Within r2SCAN on r2SCAN+rVV10 geometries, a free-standing (001) slab of antipolar orthorhombic (Pbca) Hf0.5Zr0.5O2 with 6 cation layers (indexed on a 10.0 × 5.2 × 5.1 Å cell, Hf and Zr in alternate planes, bare, doped with 1 La for Hf and 1 interstitial H per 53 Å² cell, dopants in the outermost cation layer) (remark: the same calculation in r2SCAN+rVV10 missed its lab check; includes a lasting rearrangement of the host; includes a rearrangement of a face with the dopants in the middle) is found to have a relative energy of La at this site vs. the film center (negative if more stable here) of -2.865 eV per La. a free-standing (101) film of 6 cation layers cut from tetragonal (P42/nmc) ZrO2 (indexed on a 3.6 × 3.6 × 5.2 Å cell, with 2 H2O taken up on each face, doped with 2 La for Zr and 1 O vacancy per 45 Å² cell, dopants in the outermost cation layer) was studied in PBEsol on r2SCAN+rVV10 geometries (remark: the same calculation in r2SCAN+rVV10 missed its lab check; includes a lasting rearrangement of the host), where its relative energy of La at this site vs. the film center (negative if more stable here) equals -0.700 eV per La.